Calculated properties

Crystal; Case; Method; Remark; Segregation energy referenced to the identical defect in bulk MgO (negative values favor segregation) [eV]
diffusion of the O vacancy along the Σ13 (510)[001] symmetric tilt grain boundary in rock-salt MgO; charge 0; HSE06 hybrid DFT; "not checked against measurements; not relaxed in its magnetic state"; -0.65